HSE06 hybrid DFT predicts that the point defect Nb_Hf in Hf3Sr2O8 [#12] (site 4h at 0 0.26 0.5) has a charge-state transition level (1+/0) referenced to the VBM of 3.91 eV, a charge-state transition level (1+/0) under the CBM of 2.04 eV, a charge-state transition level (0/1-) referenced to the VBM of 4.78 eV, a charge-state transition level (0/1-) under the CBM of 1.17 eV, a charge-state transition level (1-/2-) referenced to the VBM of 5.57 eV and a charge-state transition level (1-/2-) under the CBM of 0.38 eV.